intermetallic RhCo [#99]
functional: PET-OMat-S (machine-learned potential)
E_form: 0.06 eV per atom

ZrNiSi (zirconium nickel silicide) [#139]
functional: r2SCAN meta-GGA
length of lattice vector a: 3.737 angstrom
unit-cell parameter c: 12.96 angstrom
calculated density: 6.536 g cm⁻³
average nearest-neighbor distance: 2.489 angstrom
minimum nearest-neighbour distance: 2.360 angstrom

Fe3As (iron arsenide) [#221], (1 1 1) surface plane, 8.3 Å film
functional: DFT (PBEsol)
workfunction: 4.57 eV

vacancy-ordered double perovskite cesium hexabromotellurate(IV), (1 1 1) surface plane, 18.8 Å film
functional: r2SCAN meta-GGA
electron affinity (EA): 3.80 eV

Ti2GeN(11-20) [#166], 4.5 Å film
functional: r2SCAN+SOC
workfunction: 3.22 eV

Co3Si (cobalt silicide) [#194], vanadium incorporated on the cobalt sublattice, 1 in 18
functional: r2SCAN+rVV10
mean density of states in a window of roughly ±0.4 eV centred on EF: 0.982 states/eV per atom

intermetallic Sc3Ir2Ga4(1 1 0) [#12], 7.8 Å film
functional: r2SCAN+SOC
remark: doubtful: it includes the strain energy of another functional's geometry
specific surface energy: 1.69 J m-2

TaWMo2Se8 (tantalum tungsten molybdenum selenide) [#44], scandium incorporated on the molybdenum sublattice (Sc(Mo)), 1 in 4
functional: r2SCAN+D3(BJ)-ATM
remark: doubtful: the cells may differ in a second way, such as a distortion that only some of them made, so their differences needn't come from the stated change
mean density of states in a window of roughly ±0.4 eV centred on EF: 0.471 states/eV per atom

Ge3SiC4 [#187], neutral missing silicon atom (V(Si)), 32-atom cell, from the pure elements
functional: optB88-vdW
remark: doubtful: it includes the strain energy of another functional's geometry
defect formation enthalpy ΔHf: 7.63 eV

intermetallic Rh2Ni [#59]
functional: PBEsol+DMFT
largest lasting magnetic moment of any d shell in the paramagnetic regime: 0.265 μ_B
max. d-shell μ_inst: 1.317 μ_B
ratio of the quasiparticle effective mass to the band mass: 1.524

intermetallic YZrBi(1 0 0) [#129], 6.5 Å film
functional: DFT (PBEsol)
workfunction: 3.67 eV

LaLuCu2O5 (lanthanum lutetium copper oxide) [#8]
functional: WC
mean density of states in a window of roughly ±0.4 eV centred on EF: 0.242 states/eV per atom

intermetallic Mo3Zn [#223], aluminum incorporated on the zinc sublattice (Al(Zn)), 1 in 8
functional: PET-OMAD-S (machine-learned potential)
energy of substitution: -1.03 eV

kesterite Cu2ZnGeTe4, lead incorporated on the germanium sublattice (Pb(Ge)), 1 in 4
functional: DFT (PBEsol)
theoretical maximum gap around the Fermi energy: 0.204 eV
theoretical highest occupied to lowest unoccupied eigenvalue gap: 0.000 eV

In7AlP8 (indium aluminum phosphide) [#42], neutral phosphorus on the indium site (P(In)) (site 1 of 3), 32-atom cell
functional: r2SCAN meta-GGA
average displacement of first-nearest-neighbor atoms away from the defect site: -0.112 angstrom
largest host-atom relaxation distance: 0.193 angstrom

Pb4CdS5 (lead cadmium sulfide) [#79], (1 1 0) surface plane, 19.4 Å film
functional: HSE06 hybrid DFT
electron affinity (EA): 3.02 eV